DFT results

r2SCAN run on Ta2C (P-3m1), O trapped at a vacancy of Ta, O next to 5 Ta and 1 C, host C displaced off the lattice sites finished: shortest O-Ta interatomic distance = 2.11 Å, shortest O-C interatomic distance = 2.61 Å, O–vacancy distance (vacancy on the nearest ideal C site) = 0.23 Å, off-centre distance of O from the nearest Ta vacancy site = 2.4 Å